- V5Mo4Mn in P4/mmm: DFT (r2SCAN) V 3d contribution to N(EF) in states per eV per V atom 0.56, Mo 4d contribution to N(EF) in states per eV per Mo atom 0.44, Mn 3d contribution to N(EF) in states per eV per Mn atom 0.36
- tetragonal As1 Ge5 La8 in I-4: DFT (r2SCAN) La 5d contribution to N(EF) in states per eV per La atom 1.17, La 4f contribution to N(EF) in states per eV per La atom 0.085, Ge 4s contribution to N(EF) in states per eV per Ge atom 0.010, Ge 4p contribution to N(EF) in states per eV per Ge atom 0.11, As 4s contribution to N(EF) in states per eV per As atom 0.010, As 4p contribution to N(EF) in states per eV per As atom 0.064